Computed values

O substituting for C (next to 2 Nb and 4 Ta) in TaNbC2 in Pmm2 (1 in 16) was studied in GGA-PBEsol, where its electronic density of states near the Fermi level (within about 0.4 eV) equals 0.696 states/eV per atom.
A substitutional titanium impurity at the hafnium site (Ti_Hf) (next to 6 N) in TaHf3C2N2 in R-3m (1 out of 12) was studied in GGA-PBE, where its electronic density of states near the Fermi level (within about 0.4 eV) equals 0.305 states/eV per atom.
Ga3AsBi2 in Cm was studied in DFT-LDA, where its electronic density of states near the Fermi level (within about 0.4 eV) equals 0.096 states/eV per atom.
A neutral silicon vacancy (V_Si) (next to 2 Hf, 4 Si and 2 Ti) in Ti3HfSi8 in Amm2 (calculated in a cell of 36 atoms) was studied in r²SCAN, where its electronic density of states near the Fermi level (within about 0.4 eV) equals 0.276 states/eV per atom.
Within GGA-PBEsol, a neutral copper-on-tungsten antisite defect (Cu_W) in CuW in P4/mmm (32-atom supercell at -3% (001) epitaxial strain) is found to have an electronic density of states near the Fermi level (within about 0.4 eV) of 0.612 states/eV per atom.
Within GGA-PBEsol, AlB2-type TaB2 in P6/mmm is found to have an electronic density of states near the Fermi level (within about 0.4 eV) of 0.307 states/eV per atom.
A substitutional chlorine impurity at the carbon site (Cl_C) in Hf2CN in P-1 (1 out of 8) was studied in GGA-PBE, where its electronic density of states near the Fermi level (within about 0.4 eV) equals 0.255 states/eV per atom.
Within r²SCAN, a substitutional iodine impurity at the sulfur site (I_S) (next to 3 Ta) in WTaS4 in P-6m2 (1 out of 16) is found to have an electronic density of states near the Fermi level (within about 0.4 eV) of 0.232 states/eV per atom.